## low quartz (silicon(IV) oxide), (C_Si–Ga_Si) defect complex, charge-state-specific ground-state geometry
r2SCAN results
remark: not checked against measurements
relaxation volume ΔV_rel of the 0 charge state: 0.9 Å³

## monoclinic hafnium dioxide, (C_O–Zr_Hf) defect complex, charge +3, spin 1/2, on the O site with 3 Hf at a mean 2.08 Å, about C1 symmetry, nucleus: Hf with 6 O at 2.03 to 2.28 Å and 1 C at 2.45 Å, 2.45 Å from the atom with the most spin
HSE06 results
remark: the isotropic part lacks core polarization
¹⁷⁷Hf isotropic hyperfine parameter a_iso: 60.3 MHz
¹⁷⁷Hf dipolar HFC A_dip (A∥ = A_iso + 2A_dip): 6.82 MHz